DFT results

When substitutional Ag on the Al site at the Σ5 (210)[001] symmetric tilt grain boundary in L1₂-ordered Al3Sc (substitutional at an Al site 1.3 Å from the GB plane, one solute per 1.12 nm²) is calculated with r2SCAN meta-GGA (remark: not checked against measurements), the segregation energy from a substitutional site in bulk Al3Sc (negative if bound) is -0.33 eV.

We ran GGA-PBEsol on monoclinic ZrO2, space group P21/c (0% biaxial strain relative to the polar phase's (001) plane, lowest-energy orientation for this phase) (remark: not checked against measurements) and found that its computed band gap is 3.62 eV.

We ran optB88-vdW//rev-vdW-DF2 on the reaction Ru(tmm)(CO)3(g) + 7 N2O(g) → Ru(s) + 3 CO2(g) + 4 CO(g) + 3 H2(g) + 7 N2(g) (tmm: trimethylenemethane) (remark: this method missed its lab check, putting depositions too far uphill) and found that its electronic reaction energy is -13.03 eV, its reaction free energy with each gas at 1 bar (200 °C) is -20.14 eV, its reaction free energy with each gas at 1 bar (300 °C) is -21.41 eV and its reaction free energy with each gas at 1 bar (400 °C) is -22.68 eV.

We ran rev-vdW-DF2//r²SCAN+rVV10 on the reaction CBr4(g) → CBr3* + Br* (dissociative adsorption; CBr3 goes to the As atom and Br to the Ga atom) at two bonded surface atoms (bare Ga and bare As) on (111)A-oriented GaAs with a clean 2×2 surface (cell cross-section 1.66 nm² parallel to the surface) (remark: r2SCAN+rVV10 missed its lab check on barriers) and found that its activation barrier (from the adsorbed state) is 0.21 eV, its transition-state energy (relative to the separated reactants) is -0.32 eV and its overall barrier (largest rise from any state to a later one) is 0.21 eV.

When the aluminum–oxygen complex (Al(Zn)–O(i)) in IGZO (InGaZnO4) (space group P2/m, #10) (Ga and Zn ordered in rows, charge 0, spin 1/2, about C1 symmetry, nucleus: In with 6 O at 2.16 to 2.23 Å, 3.44 Å from the atom with the most spin) is calculated with r²SCAN on HSE06 geometries (remark: this charge is never the stable one), the quadrupole coupling eQVzz/h of ¹¹⁵In is 131 MHz and the net spin on the atom (in its Voronoi cell) is 0.000 electrons.

When the gas-phase dissociative ionization e⁻ + CoF(OH) → CoF⁺ + OH + 2 e⁻ is calculated with ωB97M-V//ωB97X-D3(BJ) (remark: not checked against measurements), the thermochemical threshold energy at 0 K is 12.92 eV.

When the reaction CH2NH2* → CH2* + NH2* on Si/Ti-terminated C54-TiSi2(131) (axes a < b < c) is calculated with harmonic transition-state theory on RPBE//rev-vdW-DF2, the log10 of the forward rate constant in s⁻¹ (200 °C) is 4.1, the log10 of the forward rate constant in s⁻¹ (300 °C) is 5.7, the log10 of the forward rate constant in s⁻¹ (400 °C) is 6.9 and the log10 of the backward rate constant in s⁻¹ (300 °C, per site at unit coverages) is -0.7.

We ran r²SCAN-D4//ωB97X-D3(BJ) on gaseous Fe(acac)2⁻ (quartet, anion of: bis(acetylacetonato)iron) (remark: the doublet is spin-contaminated, so the true gap may differ much) and found that its electronic energy of the doublet relative to the quartet is 0.11 eV.

We ran r2SCAN meta-GGA on an O vacancy near the interface of amorphous SiO2 on amorphous InGaZnO4 (model 2) (1.8 Å into the amorphous SiO2 from interface 1, total charge 0, reaction: Si-Si + a free H atom → Si• + H-Si, or a bridge of H) (remark: one path at one site in one model; may include a change elsewhere in the stack; only H's modes are counted; not checked against measurements) and found that its zero-point correction to the forward barrier (with hydrogen) is -0.004 eV, its zero-point correction to the forward barrier (with deuterium) is -0.003 eV, its zero-point correction to the reverse barrier (with hydrogen) is -0.185 eV, its zero-point correction to the reverse barrier (with deuterium) is -0.131 eV, its zero-point correction to the reaction energy (with hydrogen) is 0.181 eV and its zero-point correction to the reaction energy (with deuterium) is 0.128 eV.

When the Rb–Ta pair (neutral atoms, isolated) (lowest-energy state found, ratio of the interatomic potential to the unscreened nuclear repulsion) is calculated with scalar-relativistic r²SCAN (remark: not checked against measurements; lacks spin-orbit coupling, which matters here), the screening function (1.8 Å apart) is 0.000400, the screening function (2 Å apart) is 0.000198, the screening function (2.2 Å apart) is 9.51e-05, the screening function (2.4 Å apart) is 3e-05, the screening function (2.6 Å apart) is -1.32e-05 and the screening function (2.8 Å apart) is -4.15e-05.

We ran B3LYP-D4/C-PCM with no outer waters on [NbO(C5H7O2)(OH)2(H2O)](aq) (distorted octahedral, singlet, ligand bound by 2 carbonyl O; ligand, in any protonation state: acetylacetonate) and found that its highest harmonic wavenumber is 3828 cm-1.

We ran scalar-relativistic r²SCAN on the He–Co pair (neutral atoms, isolated) (lowest state found, E(AB) − E(A) − E(B)) (remark: not checked against measurements; r2SCAN's free Co atom has a configuration that isn't the lowest in CCSD(T)) and found that its interaction energy (1.6 Å apart) is 0.605 eV, its interaction energy (1.8 Å apart) is 0.354 eV, its interaction energy (2 Å apart) is 0.238 eV, its interaction energy (2.2 Å apart) is 0.157 eV, its interaction energy (2.4 Å apart) is 0.103 eV and its interaction energy (2.6 Å apart) is 0.066 eV.